Computed values

tetragonal AgZrSc4 (1 1 0) (P4/mmm, tetragonal), 9.0 Å film; PET-OMat-S (machine-learned potential); γ_surf 1.0 J m-2
tetragonal AlAu2Ti (1 1 0) (P4/mmm, tetragonal), 4.3 Å film; MS0 (remark: doubtful: it includes the strain energy of another functional's geometry); γ_surf 1.3 J m-2